Computed values

PbSn2HgS4 (P2/m)
functional: PET-OMAD-S (machine-learned potential)
remark: without LO-TO splitting
highest Γ-point phonon frequency: 236 cm-1

monoclinic InGaAlSb3 (No. 8), -1.5% axial strain in the [001] direction
functional: PBEsol
remark: without LO-TO splitting
highest Γ-point phonon frequency: 305 cm-1

orthorhombic IrCuC4 (No. 65)
functional: SevenNet-l3i5 (machine-learned potential)
remark: without LO-TO splitting
highest Γ-point phonon frequency: 875 cm-1

Ag3TlTiS4 (P-43m)
functional: BEEF-vdW
remark: without LO-TO splitting
highest Γ-point phonon frequency: 372 cm-1

cubic Sc2GeTe4 (No. 227)
functional: GAM
remark: without LO-TO splitting
highest Γ-point phonon frequency: 212 cm-1

Ta4Co5 (I4/mmm)
functional: EAM (force field)
remark: without LO-TO splitting
highest Γ-point phonon frequency: 254 cm-1

tetragonal Al4NPAs2 (No. 115)
functional: MACE-MPA-0 (machine-learned potential)
remark: doubtful: it relaxed to a cell whose proportions differ from the given one's by over 8%; without LO-TO splitting
highest Γ-point phonon frequency: 460 cm-1

triclinic C10H2F4O2S (No. 2), 1 GPa
functional: HSE06+D3(BJ)
remark: without LO-TO splitting
highest Γ-point phonon frequency: 3310 cm-1